First-principles data

## WSSe (space group Cm), +1.6% biaxial strain in the (100) plane
PBE+D3(BJ) results
hole mass (harmonic mean over directions): 0.671 m_e
energy relative to the unstrained cell: 7.394 meV/atom
mean in-plane stress, positive in tension: 3.973 GPa

## BaSrSnTiO$_{6}$ (space group Pmm2, No. 25)
PW91 results
hole mass (harmonic mean over directions): 1.115 m_e

## SnSSe (space group C2/m, No. 12), uniaxial strain ε = +0.5% along [010]
PBE+D3(BJ) results
remark: doubtful
hole mass (harmonic mean over directions): 0.743 m_e

## Pb3TiZr2O9 (space group Cmmm), at 3 GPa
DFT (r2SCAN) results
remark: doubtful
hole mass (harmonic mean over directions): 0.512 m_e